According to r2SCAN+U, rosiaite-type MnSb2O6 has a free path beyond which half of the heat is carried at 300 K by the Boltzmann equation in r2SCAN+U of 43.9 nm and a share of the heat-carrying phonons' scattering that is by four-phonon collisions at 300 K by the Boltzmann equation in r2SCAN+U of 5.5 %.
At the r2SCAN+U level, monoclinic Cu2MoO5 in C2/m shows a free path beyond which half of the heat is carried at 300 K by the Boltzmann equation in r2SCAN+U of 10.1 nm, a share of the heat-carrying phonons' scattering that is by four-phonon collisions at 300 K by the Boltzmann equation in r2SCAN+U of 26.0 % and a rise in the lattice thermal conductivity in r2SCAN+U at 300 K with one isotope of each element of 0.33 %.